DFT results

| formula | symmetry | method | calculated E_gap [eV] |
|---|---|---|---|
| Ga4Ge4Te3S | Pm | r2SCAN+D3(BJ) | 0.68 |
| YZn2O6 | P-31m | r2SCAN | 0.00 |
| TaZrAl4 | F-43m | PBEsol | 0.00 |
| IrO3 | R-3c | HSE06 | 0.00 |